DFT results

formula; space group; system; functional; remark; result
CuAlGe; F-43m; -; PET-MAD-S 1.6 (machine-learned potential); without LO-TO splitting; ω_max(Γ) 248 cm^-1
Cu2ZnGeS3Te; Cm; neutral Zn vacancy, 32-atom cell, from the pure elements; PET-OMat-S (machine-learned potential); -; E_form 1.38 eV
TiMn2Ga5; I4/mmm; -; GGA-PBEsol; -; "average DOS within approximately ±0.2 eV of the Fermi level 0.427 states/eV per atom; spin polarisation in the vicinity of the Fermi level -3.18 %; Hill shear modulus 78.83 GPa; modulus of elasticity (Hill average) 196.6 GPa; c11 220.1 GPa; c12 96.15 GPa"
Zr2PtSi2; P4/mbm; -; BEEF-vdW; -; average DOS within approximately ±0.4 eV of the Fermi level 0.443 states/eV per atom
rutile molybdenum dioxide; -; (110) slab, 3.5 Å thick film; GGA-PBEsol; -; surface energy γ 1.67 J m⁻²
CoNi2Au3Sn6; C2/m; (100) slab, 19.0 Å thick film; HSE; -; computed E_gap 0.00 eV
Nb5Mo4Al; P4/mmm; neutral H interstitial, 40-atom cell; GGA-PBEsol; -; average DOS within approximately ±0.4 eV of the Fermi level 0.647 states/eV per atom
dimanganese boride; I4/mcm; -; r²SCAN; -; average DOS within approximately ±0.4 eV of the Fermi level 0.926 states/eV per atom
PdCuAl2; Fm-3m; Au on the Pd site, substituted fraction x = 1/8; rMS-RPBEl; -; average DOS within approximately ±0.4 eV of the Fermi level 0.204 states/eV per atom
Hf4VC5; -; film, in (001) orientation,, parent-cubic {100} orientation, thickness of about 11 Å, with replacement of the outermost carbon by boron; r²SCAN; -; electron work function 4.85 eV
Y2InSn2; P4/mbm; (100) slab, 11.6 Å thick film; GGA-PBEsol; -; computed E_gap 0.00 eV
zinc gallate spinel; -; As on the O site, substituted fraction x = 1/16; MACE-MPA-0 (machine-learned potential); -; ΔE_sub 6.38 eV
Zr6Al2P; P-62m; -; HSE; -; "c33 151.0 GPa; c44 91.55 GPa; polycrystalline Poisson's ratio ν (Hill average) 0.285; speed of sound (longitudinal, polycrystalline) 6.004 km/s; speed of sound (shear waves, polycrystal) 3.290 km/s; θD from elastic constants 400.4 K"
Au2Ag3; R-3m; -; r2SCAN+SOC; -; computed E_gap 0.00 eV
Ba2Pd6GeAs; R-3m; (11-20) surface, 6.7 Å film; HSE; -; computed E_gap 0.00 eV
ordered Hf0.5Ti0.5Te2; Imma; -; PBEsol+DMFT; -; "maximum PM-phase persistent d-shell moment 0.107 Bohr magnetons; maximum equal-time d-shell moment 1.509 Bohr magnetons; ratio of the quasiparticle effective mass to the band mass 1.107"